Computed values

| Crystal | Case | Functional | Remark | Result |
|---|---|---|---|---|
| H-covered 4H-SiC(000-1) | neutral Sn atom on Si's site, 0.98 nm² cell | r²SCAN+rVV10 | - | change in the cell's outward dipole (with Sn in the second atomic layer, from the slab with Sn in the sixth atomic layer) 0.02 e Å; change in the cell's outward dipole (with Sn in the fourth atomic layer, from the slab with Sn in the sixth atomic layer) 0.00 e Å |
| reaction Ga(SiH3)3(g) + e⁻ → Ga(SiH3)2(g) + SiH3⁺(g) + 2e⁻ | - | ωB97M-V//ωB97X-D3(BJ) | not checked against measurements | 0 K thermochemical threshold energy 10.81 eV |
| the gas-phase reaction ZrCl4(NCMe) → ZrCl4 + MeCN | NCMe: acetonitrile | PBE0-D3(BJ) | - | Zr-N bond distance to the departing ligand in the reactant complex 2.394 Å; sum of Wiberg-Mayer bond orders to the leaving ligand 0.30; relaxed force constant of the cleaved bond, before cleavage 73 N/m; net charge on the dissociating ligand in the undissociated reactant from Bader analysis 0.05 e; vertical electronic dissociation energy (unrelaxed fragments) 98 kJ mol⁻¹ |
| Pt(111) without adsorbates | one impact of a neutral 6.8 eV Xe atom, incident at 30° from the normal, on a line that passes 0.61 Å from Pt at the top and 0.42 Å from Pt 2.3 Å below the top, slab at 0 K, depths below the host's highest atom, negative above it | r²SCAN molecular dynamics | one trajectory, not a mean | nearest-neighbor distance dNN of the projectile at 118.7 fs 2.14 Å; nearest-neighbor distance dNN of the projectile at 160.2 fs 2.94 Å; nearest-neighbor distance dNN of the projectile at 196.2 fs 3.48 Å; nearest-neighbor distance dNN of the projectile at 232.2 fs 3.86 Å; nearest-neighbor distance dNN of the projectile at 268.2 fs 4.26 Å; nearest-neighbor distance dNN of the projectile at 304.2 fs 4.71 Å |
| cyclo[CCCH2CHCHCHCH2CH] adsorbed on Rh(211) | - | RPBE//rev-vdW-DF2 | the same calculation in rev-vdW-DF2 missed its lab check | energy of formation from CH4(g) and H2(g) 9.80 eV |
| amorphous In-Zn oxide (In:Zn = 1:3) | O atom (bonded to 2 In and 2 Zn; 3.28 Å from the defect) at an O vacancy (charge 0; the missing O was bonded to 1 In and 3 Zn; nearest metals Zn at 1.6 Å, Zn at 1.8 Å, In at 1.9 Å, Zn at 3.1 Å and Zn at 3.2 Å) | LAK on r²SCAN geometries | such values missed their lab check; a learned potential made the glass; it may ionize in a larger cell | nuclear quadrupole coupling constant C_Q of ¹⁷O 2.63 MHz |
| SiH2 on α-quartz SiO2(0001) with 9.7 geminal silanols per nm² | non-dissociative adsorption, θ = 0.70 nm⁻² | ωB97M-V//r²SCAN+rVV10 | the same calculation in r2SCAN+rVV10 missed its lab check | adsorption energy, negative when adsorption is favourable -0.91 eV |
| Ca single atom on pristine 1H-phase NbS2 monolayer, free-standing | - | rev-vdW-DF2 | the same calculation in r2SCAN+rVV10 missed its lab check | E_ads at the most favorable site, referenced to the isolated atom, positive for binding 5.18 eV; ETS − E_free atom for penetration through the sheet -0.26 eV; formation energy at the most stable site, referenced to bulk Ca -3.31 eV; energy at the through-sheet saddle point with respect to bulk calcium 1.61 eV |